| Compound | Case | Theory | Remark | Result |
|---|---|---|---|---|
| ZB InP | substitutional C on the P site neighboring substitutional C on the P site, charge +2, atom: C with 1 C at 1.26 Å and 1 In at 2.32 Å, part of the defect | r2SCAN meta-GGA | leaves out electrons in basins with no nucleus | net Bader charge on C in the ground state -0.25 e |
| bare (10$\bar{1}$0)-oriented β-Si$_3$N$_4$ surface | C atom (in C5H7O2; bonded to 3 H and C; one of 2 alike) of reacted acetylacetone (enol) (split into C5H7O2 (on Si) and H (on N)), surface concentration Γ = 0.76 nm⁻² | r²SCAN on r²SCAN+rVV10 geometries | other products may be lower; less sure, as electrons probably drifted into a level that the hole pulls down | final-state Bader charge of C, including the core-hole charge -1.16 e; extra electrons in the adsorbate's Bader volumes with the core hole relative to the ground state (overestimate of charge transfer) 0.39 |